Calculated properties

Formula	Space group	Method	Shear modulus G [GPa]	Young's modulus E [GPa]
Ge2Pa3Si9Y3	Pmm2	DFT-r2SCAN	53	136
CsHf8N10	R-3m	r2SCAN+rVV10	53	140
Co4PaTe	R3m	DFT-r2SCAN	39	107
Co3IrZr2	R-3m	DFT-r2SCAN	74	195
FeInMn2PdRh3	Pmn21	DFT-r2SCAN	76	200
CdF16Mg3V4	Immm	r2SCAN+U	34	92
Ba4BrTe3	I4/mmm	r2SCAN+rVV10	18	45
Al2AsCs2NaSe3	Pnma	r2SCAN+rVV10	11	29
Sr4Al6O13	I-43m	DFT-r2SCAN	30	80
C4LaTh3	Pm-3m	r2SCAN+rVV10	61	160
ZnSnN2	Pmc21	DFT-r2SCAN	71	184
SeTeW	R3m	r2SCAN+rVV10	32	79
Be2GaSi2N5	Cc	DFT-r2SCAN	164	396
GaPRu2	P21	r2SCAN+rVV10	94	243
Ba2Br2CsH5Na2	I4/mmm	DFT-r2SCAN	17	41
La4FeAl3O12	R-3c	r2SCAN+U	96	248